the reaction HCOOH* → HCOO* + H* on Ru(0001) precovered with 5.9 Cl per nm², 1.02 nm² cell; rev-vdW-DF2 (remark: this method missed its lab check on clean surfaces' barriers); forward barrier Ea,fwd, referenced to the adsorbed reactant: 0.38 eV; Ea,rev (from separately adsorbed products): 1.06 eV; ΔΔE_TS (covered − clean, each vs. gas phase): 0.07 eV
reaction Ir(MeCp)(cod)* → Ir(cod)* + (MeCp)* on Ir(111) precovered with 5.6 NH per nm², 1.61 nm² cell, cod: 1,5-cyclooctadiene; r2SCAN+rVV10//rev-vdW-DF2 (remark: the same calculation in rev-vdW-DF2 missed its lab check on clean surfaces' barriers; the layer has a lower arrangement that the search missed; the search may have missed a lower arrangement of the layer; DFT didn't follow the whole path); forward barrier Ea,fwd, referenced to the adsorbed reactant: 1.91 eV; ETS relative to the gas-phase reactant: 0.57 eV
surface reaction Hf(NH₃)I₄_ads → Hf(NH₂)I₄_ads + H_ads on HfN(100), Hf/N termination; RPBE//rev-vdW-DF2 (remark: a much lower path may exist); forward barrier Ea,fwd, referenced to the adsorbed reactant: 1.72 eV
the reaction Ni(CH2CHCH2)2* → Ni(CH2CHCH2)* + CH2CHCH2* on Si-terminated NiSi2(111) precovered with 15.6 Ni per nm², 1.15 nm² cell; optB88-vdW//rev-vdW-DF2 (remark: the same calculation in rev-vdW-DF2 missed its lab check on clean surfaces' barriers; an adsorbed state may be short-lived; an earlier saddle may be higher; the top lies below the separated reactants or products); forward barrier Ea,fwd, referenced to the adsorbed reactant: -0.06 eV
the reaction Al(CH3)2Cl* → Al(CH3)Cl* + CH3* on Al/Ni-terminated NiAl(110) precovered with 3.7 (Cp) per nm², 1.64 nm² cell; optB88-vdW//rev-vdW-DF2 (remark: the same calculation in rev-vdW-DF2 missed its lab check on clean surfaces' barriers); forward barrier Ea,fwd, referenced to the adsorbed reactant: 0.94 eV; ETS relative to the gas-phase reactant: 0.08 eV
the reaction MoBr* → Mo* + Br* on Mo(111); rev-vdW-DF2 (remark: this method missed its lab check; only an estimate, as no saddle converged); forward barrier Ea,fwd, referenced to the adsorbed reactant: 0.29 eV
adsorbed SiH₃SiH₂SiH₂ splitting into adsorbed SiH₃SiH₂ and SiH₂ on tetragonal MoSi₂(110) with Mo/Si termination; RPBE//rev-vdW-DF2 (remark: a bond is so stretched that an adsorbate may be little more than its pieces); forward barrier Ea,fwd, referenced to the adsorbed reactant: 0.49 eV
*CH₃CH₂CH₂ → *CH₃CHCH₂ + *H over Rh(100); optB88-vdW//rev-vdW-DF2 (remark: the same calculation in rev-vdW-DF2 missed its lab check); forward barrier Ea,fwd, referenced to the adsorbed reactant: 0.31 eV
dissociation of adsorbed cyclopentadienylaluminium dichloride into adsorbed AlCl₂ and adsorbed cyclopentadienyl on the (110) surface of Al/Ru-terminated RuAl; rev-vdW-DF2 (remark: this method missed its lab check; an adsorbate's ring lies on the surface, and has nearly left its metal); forward barrier Ea,fwd, referenced to the adsorbed reactant: 0.46 eV
surface reaction cyclo[CH₂CH₂CH₂CH₂CH]* → cyclo[CH₂CH₂CH₂CHCH]* + H* over the Si-terminated (110) plane of Mo₅Si₃; RPBE//rev-vdW-DF2; forward barrier Ea,fwd, referenced to the adsorbed reactant: 1.27 eV
reaction AlH(N(CH3)2)2* → AlH(N(CH3)2)* + N(CH3)2* on Al/Cu-terminated θ-CuAl2(101); RPBE//rev-vdW-DF2; forward barrier Ea,fwd, referenced to the adsorbed reactant: 0.42 eV; ETS relative to the gas-phase reactant: -0.45 eV
reaction C6H6* → cyclo[CCHCHCHCHCH]* + H* on Si/Ti-terminated Ti5Si3(0001); RPBE//rev-vdW-DF2 (remark: the program warned about an electronic state); forward barrier Ea,fwd, referenced to the adsorbed reactant: 1.13 eV; ETS relative to the gas-phase reactant: 0.76 eV
SiBrN(CH₃)₂* → SiN(CH₃)₂* + Br* on the Si/Ti-terminated C54-TiSi₂(131) surface (lattice parameters a < b < c); r2SCAN+rVV10//rev-vdW-DF2 (remark: the same calculation in rev-vdW-DF2 missed its lab check; a pose with a barely broken bond is lower; an earlier saddle may be higher); forward barrier Ea,fwd, referenced to the adsorbed reactant: 0.28 eV
reaction Ni(iPr-amd)* → Ni* + iPr-amd* on Al-terminated Ni2Al3(10-11), iPr-amd: N,N'-diisopropylacetamidinate; optB88-vdW//rev-vdW-DF2 (remark: the same calculation in rev-vdW-DF2 missed its lab check); forward barrier Ea,fwd, referenced to the adsorbed reactant: 1.01 eV
surface step SiI₃OC(CH₃)(CHC(CH₃)(O))* → SiI₂OC(CH₃)(CHC(CH₃)(O))* + I* on the Co/Si-terminated CoSi₂(110) surface; r2SCAN+rVV10//rev-vdW-DF2 (remark: the same calculation in rev-vdW-DF2 missed its lab check; a lower, chelated state may have been missed; the saddle has no imaginary mode on a rigid slab); forward barrier Ea,fwd, referenced to the adsorbed reactant: 0.42 eV
*CH₂C(O)CHCHCHCH → *CH₂C(O)CHCHCHC + *H over Pt(111); RPBE//rev-vdW-DF2; forward barrier Ea,fwd, referenced to the adsorbed reactant: 1.10 eV